Simulation summary

When TiAuIn (F-43m) is calculated with PBEsol, the ΔEf is -0.32 eV atom⁻¹.